Computed values

## Cs₂MgSnCl₆ (No. 225)
DFT-PBEsol results
bulk modulus: 31 GPa

## CdHg4SeS2Te2 (Cm)
SevenNet-l3i5 (machine-learned potential) results
bulk modulus: 40 GPa

## TiMoGe (No. 25)
DFT-PBEsol results
bulk modulus: 185 GPa

## ZrIrBi (No. 216)
PET-OMAD-S (machine-learned potential) results
bulk modulus: 132 GPa

## SnHfO₃ (No. 11)
PET-OMAD-S (machine-learned potential) results
bulk modulus: 87 GPa

## Mg₂YZn₃ (No. 123)
DFT-HSE06 results
bulk modulus: 53 GPa

## Na₂TlNbO₄ (No. 121)
MACE-MPA-0 (machine-learned potential) results
remark: doubtful: it relaxed to a cell whose proportions differ from the given one's by over 8%
bulk modulus: 27 GPa

## Ta₃VN₂ (No. 156)
DFT-PBEsol results
bulk modulus: 276 GPa

## YScB₄ (No. 71)
SevenNet-0 (machine-learned potential) results
bulk modulus: 173 GPa

## FeCo₄Al₃ (No. 123)
MACE-MPA-0 (machine-learned potential) results
bulk modulus: 188 GPa

## TiRh₂Ni (No. 123)
DFT-PBEsol results
bulk modulus: 244 GPa

## Li₂BaI₄ (No. 12)
LC-ωPBE results
bulk modulus: 9 GPa

## ordered Sn₀.₅Ge₀.₅S₀.₅Se₀.₅ (No. 160)
DFT-PBEsol results
remark: doubtful: it relaxed to a cell whose proportions differ from the given one's by over 8%
bulk modulus: 50 GPa

## ordered RhCd₀.₅Hg₁.₅ (No. 65)
DFT-HSE06 results
bulk modulus: 118 GPa

## Ni₅Sb (No. 65)
PET-OMat-S (machine-learned potential) results
bulk modulus: 181 GPa

## LaInSe₂ (No. 38)
PET-OMAD-S (machine-learned potential) results
bulk modulus: 53 GPa

## TiW₂TaSi₄ (No. 25)
PET-OMat-S (machine-learned potential) results
bulk modulus: 179 GPa

## LuSc3N4 (P4/mmm)
DFT-PBEsol results
bulk modulus: 203 GPa

## MoAg₃ (No. 47)
PET-OMat-S (machine-learned potential) results
bulk modulus: 116 GPa

## Ca₂Os₂Si₂C (No. 12)
DFT-HSE06 results
bulk modulus: 108 GPa

## RbLiSO4 (F-43m)
DFT-PBEsol results
bulk modulus: 43 GPa

## Ga₃AlSb₂PN (No. 6)
DFT-PBEsol results
bulk modulus: 72 GPa

## RbNaLiP (No. 160)
PET-OMat-S (machine-learned potential) results
bulk modulus: 15 GPa

## PtPdTe₃S (No. 156)
r²SCAN+D3(BJ) results
bulk modulus: 62 GPa

## MgHfZnGa (No. 47)
DFT-HSE06 results
bulk modulus: 92 GPa

## ordered Cd₀.₈Hg₀.₂Se₀.₂Te₀.₈ (No. 160)
DFT-PBEsol results
bulk modulus: 43 GPa

## MoRh (No. 187)
DFT-PBEsol results
bulk modulus: 291 GPa

## MgPt2In (I4/mmm)
optB88-vdW results
bulk modulus: 145 GPa

## ZrTeHCl (No. 160)
rVV10 results
bulk modulus: 39 GPa

## Ru₄RhPt (No. 187)
DFT-PBEsol results
bulk modulus: 323 GPa

## ordered Sc₀.₆Al₀.₄N (No. 139)
PET-OMAD-S (machine-learned potential) results
bulk modulus: 211 GPa

## Ta₂PdRh₃Al₂ (No. 107)
PET-OMAD-S (machine-learned potential) results
bulk modulus: 207 GPa